Calculations on calcite-type LuBO3 (-1% biaxial strain in the (0001) plane) with CHGNet 0.3.0 (machine-learned potential) yield an E_strain of 1.708 meV per atom and an average of the two in-plane principal stresses (tension taken as positive) of -2.339 GPa.
With MACE-MPA-0 (machine-learned potential), we obtain for monoclinic Mg3CdHgSSe4 [Pm] (+2.4% biaxial strain in the (001) plane, other dimensions held) an E_strain of 10.00 meV per atom and an average of the two in-plane principal stresses (tension taken as positive) of 2.286 GPa.
Calculations on tetragonal intermetallic Ni2CuZn3 [P4/mmm] (-1% biaxial strain in the (110) plane) with PET-OMat-S (machine-learned potential) yield an E_strain of 1.480 meV per atom and an average of the two in-plane principal stresses (tension taken as positive) of -1.982 GPa.
With SevenNet-0+D3(BJ) (machine-learned potential), we obtain for GeSi3O8 [C2] (-2.25% biaxial strain in the (001) plane) an E_strain of 2.808 meV per atom and an average of the two in-plane principal stresses (tension taken as positive) of -1.478 GPa.
With MACE-MPA-0+D3(BJ) (machine-learned potential), we obtain for a sheet of GaTe (+0.75% biaxial strain in its plane) an E_strain of 0.921 meV per atom and an average in-plane stress σ2D (+ tensile, − compressive) of 0.537 N/m.
With PET-OMAD-S (machine-learned potential), we obtain for monoclinic SrC2N2S2 [C2/c] (-2% biaxial strain in the (001) plane) an E_strain of 3.058 meV per atom and an average of the two in-plane principal stresses (tension taken as positive) of -1.228 GPa.
With DFT-r2SCAN, we obtain for rhombohedral InGaPAs [R3m] (+1.5% uniaxial strain along [0001]) an E_strain of 2.167 meV per atom and a stress along the uniaxial loading direction (positive for tension) of 1.961 GPa.
Calculations on cubic Sr2TiSnO6 (strontium titanium tin oxide) [Fm-3m] (-1% biaxial strain in the (001) plane) with rigid-ion Morse (force field) yield an E_strain of 2.330 meV per atom and an average of the two in-plane principal stresses (tension taken as positive) of -2.989 GPa.